Formula; Symmetry; Case; Theory; Remark; Surface energy [J/m2]; measured
tetragonal YZrGe (100); P4/nmm; 4.1 Å film; vdW-DF-cx; doubtful: it includes the strain energy of another functional's geometry; 1.73; -
orthorhombic Nb5Te (010); Cmmm; 13.7 Å film; DFT-HSE06; doubtful: it includes the strain energy of another functional's geometry; 3.04; -
tetragonal Pd8Cu (110); I4/mmm; 5.8 Å film; DFT (LDA); doubtful: it includes the strain energy of another functional's geometry; 2.20; -
orthorhombic Sc3Se2S (100); Immm; 9.4 Å film; N12; doubtful: it includes the strain energy of another functional's geometry; 0.90; -
monoclinic La3Ga2Ge4 (001); C2/m; 8.5 Å film; DFT-PBEsol; -; 0.73; -
monoclinic SrTcO3 (110); C2/m; 10.4 Å film; vdW-DF3-opt1; doubtful: it includes the strain energy of another functional's geometry; 0.95; -
triclinic Pb7S2Se2Te3 (110); P-1; 8.5 Å film; AM05; doubtful: it includes the strain energy of another functional's geometry; 0.34; -
Y4Ag2InGa; R-3m; (11-20) surface, 5.1 Å film; DFT-HSE06; doubtful: it includes the strain energy of another functional's geometry; 1.11; -
monoclinic K2VBr6 (110); C2/m; 11.7 Å film; r2SCAN+SOC; doubtful: it includes the strain energy of another functional's geometry; 0.07; -
MgGeSb2; P3m1; (11-20) surface, 8.9 Å film; DFT-PBEsol; -; 0.28; -
rhombohedral TaRh3 (0001); R-3m; 17.7 Å film; r2SCAN-L; doubtful: it includes the strain energy of another functional's geometry; 2.31; -
orthorhombic MgAg2TeSe4 (110); Imma; 11.1 Å film; DFT-r2SCAN; doubtful: it includes the strain energy of another functional's geometry; 0.28; -
monoclinic Ti2HfMoC4 (010); C2/m; 7.7 Å film; DFT-r2SCAN; -; 3.33; -
hexagonal Mg3Sc3CuGe2 (10-10); P-62m; 12.1 Å film; DFT-PBEsol; -; 1.36; -
tetragonal Y3Te2Se (100); I4/mmm; 8.4 Å film; DFT (LDA); doubtful: it includes the strain energy of another functional's geometry; 0.99; -
θ-aluminium oxide (001); C2/m; 10.9 Å film; MACE-MPA-0 (machine-learned potential); -; 1.35; Al2O3 (phase not stated): mean surface energy = 0.905 J/m² (face)
Sc5Co2; C2/c; (001) surface, 15.8 Å film; SOGGA; doubtful: it includes the strain energy of another functional's geometry; 1.57; -
tetragonal TaMo2 (110); P4/mmm; 6.7 Å film; DFT-HSE06; doubtful: it includes the strain energy of another functional's geometry; 3.33; -
cubic strontium (111); Im-3m; 8.1 Å film; PBEsol+D3(BJ); doubtful: it includes the strain energy of another functional's geometry; 0.57; -
tetragonal AuCu4 (110); I4/m; 4.1 Å film; DFT-PBEsol; -; 1.82; Cu0.8Au0.2 (alloy): mean surface energy = 1.16 J/m² (1123 K)
trigonal PbGeTeO6 (11-20); P312; 10.2 Å film; DFT-HSE06; -; 0.89; -
hexagonal NbCuSe2 (11-20); P6_3mc; 3.5 Å film; BEEF-vdW; doubtful: it includes the strain energy of another functional's geometry; 0.81; -
tetragonal Sr2MnTeO6 (100); I4/m; 8.4 Å film; SevenNet-0 (machine-learned potential); not the ground state; 0.89; -
tetragonal Sc4HfPd5 (110); P4/mmm; 9.2 Å film; DFT-HSE06; doubtful: it includes the strain energy of another functional's geometry; 1.30; -
monoclinic IrIn (100); C2/m; 12.0 Å film; DFT (LDA); doubtful: it includes the strain energy of another functional's geometry; 2.01; -
LuPtSn; P-62m; (10-10) surface, 12.8 Å film; DFT-HSE06; doubtful: it includes the strain energy of another functional's geometry; 1.44; -
hexagonal Pt3Al2 (0001); P6_3/mmc; 19.4 Å film; DFT-HSE06; doubtful: it includes the strain energy of another functional's geometry; 1.15; -
cubic LaYNiCu (110); F-43m; 4.9 Å film; DFT-r2SCAN; -; 0.78; -
orthorhombic FeCo2Al8 (001); Immm; 15.9 Å film; DFT-r2SCAN; "not the ground state; doubtful: it includes the strain energy of another functional's geometry"; 1.93; -
tetragonal Co5Ga4Al (110); P4/mmm; 6.0 Å film; DFT-PBEsol; -; 1.90; -
Ru2Si; C2/m; (100) surface, 9.7 Å film; DFT-PBEsol; -; 3.04; -
tetragonal ScFe4P2 (001); P4_2/mnm; 8.8 Å film; HISS; doubtful: it includes the strain energy of another functional's geometry; 1.32; -